Simulation summary

Crystal & System & Method & Remark & NQCC C_Q for Ga-71 [MHz] \\
\hline
amorphous InGaZnO4 (cooled at 270 K/ps) & Ga atom (bonded to 4 O at 1.83 to 1.91 Å), defect-free, quenched sample 2 & HSE06 on r²SCAN geometries & such values missed their lab check; a learned potential made the glass & 14.6 \\